{"formula": "non-crystalline InGaZnO₄", "case": "O atom (bonded to 2 In and 1 Ga; 3.07 Å from the defect) at an O vacancy (charge +2; the missing O was bonded to 2 In, 1 Ga and 1 Zn; nearest metals Zn at 2.5 Å, In at 2.5 Å, Ga at 2.7 Å, In at 2.8 Å and Zn at 3.1 Å)", "xc": "r2SCAN", "remark": "such values missed their lab check; a learned potential made the glass", "¹⁷O QCC (C_Q) [MHz]": 6.15, "electric field gradient asymmetry parameter": 0.34}